## MgCd2SSe2 (Immm)
PET-OMat-S (machine-learned potential) results
volume: 22 Å³/atom

## SrAu3Ga4 (P4/mmm)
DFT (PBEsol) results
volume: 20 Å³/atom